We ran PET-OMat, on slabs that it relaxed and DFT didn't on UAcO4 [C2/m] and found that its mean surface energy γ of the equilibrium morphology, with slab geometries optimised by an ML potential alone is 0.48 J m-2, its percentage of total facet area on the dominant form of the equilibrium habit, from slabs relaxed by a machine-learned force field (MLFF) alone is 70 %, its flatness of the Wulff construction from ML-relaxed slabs without DFT relaxation is 1.07, its equilibrium crystal shape (ECS) elongation from MLIP-only slab relaxations is 1.82 and its sphericity of the equilibrium crystal shape (MLIP-only slab relaxation) is 0.77.
When BaPuN2 [R-3m] is calculated with PET-OMat, on slabs that it relaxed and DFT didn't, the mean surface energy γ of the equilibrium morphology, with slab geometries optimised by an ML potential alone is 0.33 J m-2, the percentage of total facet area on the dominant form of the equilibrium habit, from slabs relaxed by a machine-learned force field (MLFF) alone is 64 %, the flatness of the Wulff construction from ML-relaxed slabs without DFT relaxation is 1.02, the equilibrium crystal shape (ECS) elongation from MLIP-only slab relaxations is 1 and the sphericity of the equilibrium crystal shape (MLIP-only slab relaxation) is 0.88.
We ran PET-OMat, on slabs that it relaxed and DFT didn't on ilmenite sodium metabismuthate [R-3] (face: (0 0 1)) and found that its mean surface energy γ of the equilibrium morphology, with slab geometries optimised by an ML potential alone is 0.46 J m-2, its percentage of total facet area on the dominant form of the equilibrium habit, from slabs relaxed by a machine-learned force field (MLFF) alone is 47 %, its flatness of the Wulff construction from ML-relaxed slabs without DFT relaxation is 2.98, its equilibrium crystal shape (ECS) elongation from MLIP-only slab relaxations is 1, its sphericity of the equilibrium crystal shape (MLIP-only slab relaxation) is 0.78 and its percentage of {001} faces in the equilibrium morphology by area, from slabs optimized solely with a machine-learning force field is 47 %.
We ran PET-OMat, on slabs that it relaxed and DFT didn't on USiS [P4/nmm] and found that its mean surface energy γ of the equilibrium morphology, with slab geometries optimised by an ML potential alone is 0.52 J m-2, its percentage of total facet area on the dominant form of the equilibrium habit, from slabs relaxed by a machine-learned force field (MLFF) alone is 64 %, its flatness of the Wulff construction from ML-relaxed slabs without DFT relaxation is 3.89, its equilibrium crystal shape (ECS) elongation from MLIP-only slab relaxations is 1 and its sphericity of the equilibrium crystal shape (MLIP-only slab relaxation) is 0.70.
When Th2Rh2In [P4/mbm] is calculated with PET-OMat, on slabs that it relaxed and DFT didn't, the mean surface energy γ of the equilibrium morphology, with slab geometries optimised by an ML potential alone is 1.07 J m-2, the percentage of total facet area on the dominant form of the equilibrium habit, from slabs relaxed by a machine-learned force field (MLFF) alone is 41 %, the flatness of the Wulff construction from ML-relaxed slabs without DFT relaxation is 1.04, the equilibrium crystal shape (ECS) elongation from MLIP-only slab relaxations is 1 and the sphericity of the equilibrium crystal shape (MLIP-only slab relaxation) is 0.95.
We ran PET-OMat, on slabs that it relaxed and DFT didn't on TaMgB4 [P6/mmm] and found that its mean surface energy γ of the equilibrium morphology, with slab geometries optimised by an ML potential alone is 2.01 J m-2, its percentage of total facet area on the dominant form of the equilibrium habit, from slabs relaxed by a machine-learned force field (MLFF) alone is 64 %, its flatness of the Wulff construction from ML-relaxed slabs without DFT relaxation is 1.83, its equilibrium crystal shape (ECS) elongation from MLIP-only slab relaxations is 1 and its sphericity of the equilibrium crystal shape (MLIP-only slab relaxation) is 0.88.
When TiSiS [P4/nmm] is calculated with PET-OMat, on slabs that it relaxed and DFT didn't, the mean surface energy γ of the equilibrium morphology, with slab geometries optimised by an ML potential alone is 0.54 J m-2, the percentage of total facet area on the dominant form of the equilibrium habit, from slabs relaxed by a machine-learned force field (MLFF) alone is 65 %, the flatness of the Wulff construction from ML-relaxed slabs without DFT relaxation is 4.1, the equilibrium crystal shape (ECS) elongation from MLIP-only slab relaxations is 1 and the sphericity of the equilibrium crystal shape (MLIP-only slab relaxation) is 0.67.
When NpSbTe [P4/nmm] (face: (0 0 1)) is calculated with PET-OMat, on slabs that it relaxed and DFT didn't, the mean surface energy γ of the equilibrium morphology, with slab geometries optimised by an ML potential alone is 0.45 J m-2, the percentage of total facet area on the dominant form of the equilibrium habit, from slabs relaxed by a machine-learned force field (MLFF) alone is 42 %, the flatness of the Wulff construction from ML-relaxed slabs without DFT relaxation is 1.83, the equilibrium crystal shape (ECS) elongation from MLIP-only slab relaxations is 1, the sphericity of the equilibrium crystal shape (MLIP-only slab relaxation) is 0.86 and the percentage of {001} faces in the equilibrium morphology by area, from slabs optimized solely with a machine-learning force field is 42 %.
We ran PET-OMat, on slabs that it relaxed and DFT didn't on TiLiTe2 [P-3m1] (face: (0 0 1)) and found that its mean surface energy γ of the equilibrium morphology, with slab geometries optimised by an ML potential alone is 0.30 J m-2, its percentage of total facet area on the dominant form of the equilibrium habit, from slabs relaxed by a machine-learned force field (MLFF) alone is 66 %, its flatness of the Wulff construction from ML-relaxed slabs without DFT relaxation is 1.19, its equilibrium crystal shape (ECS) elongation from MLIP-only slab relaxations is 1, its sphericity of the equilibrium crystal shape (MLIP-only slab relaxation) is 0.91 and its percentage of {001} faces in the equilibrium morphology by area, from slabs optimized solely with a machine-learning force field is 2 %.
We ran PET-OMat, on slabs that it relaxed and DFT didn't on alpha-niobium oxide phosphate and found that its mean surface energy γ of the equilibrium morphology, with slab geometries optimised by an ML potential alone is 0.48 J m-2, its percentage of total facet area on the dominant form of the equilibrium habit, from slabs relaxed by a machine-learned force field (MLFF) alone is 71 %, its flatness of the Wulff construction from ML-relaxed slabs without DFT relaxation is 4.87, its equilibrium crystal shape (ECS) elongation from MLIP-only slab relaxations is 1 and its sphericity of the equilibrium crystal shape (MLIP-only slab relaxation) is 0.60.
When cubic barium zirconium oxide [Pm-3m] is calculated with PET-OMat, on slabs that it relaxed and DFT didn't, the mean surface energy γ of the equilibrium morphology, with slab geometries optimised by an ML potential alone is 1.06 J m-2, the percentage of total facet area on the dominant form of the equilibrium habit, from slabs relaxed by a machine-learned force field (MLFF) alone is 43 %, the flatness of the Wulff construction from ML-relaxed slabs without DFT relaxation is 1, the equilibrium crystal shape (ECS) elongation from MLIP-only slab relaxations is 1 and the sphericity of the equilibrium crystal shape (MLIP-only slab relaxation) is 0.96.
We ran PET-OMat, on slabs that it relaxed and DFT didn't on Zr2Be2I [P-6m2] (face: (0 0 1)) and found that its mean surface energy γ of the equilibrium morphology, with slab geometries optimised by an ML potential alone is 0.64 J m-2, its percentage of total facet area on the dominant form of the equilibrium habit, from slabs relaxed by a machine-learned force field (MLFF) alone is 65 %, its flatness of the Wulff construction from ML-relaxed slabs without DFT relaxation is 3.94, its equilibrium crystal shape (ECS) elongation from MLIP-only slab relaxations is 1, its sphericity of the equilibrium crystal shape (MLIP-only slab relaxation) is 0.70 and its percentage of {001} faces in the equilibrium morphology by area, from slabs optimized solely with a machine-learning force field is 65 %.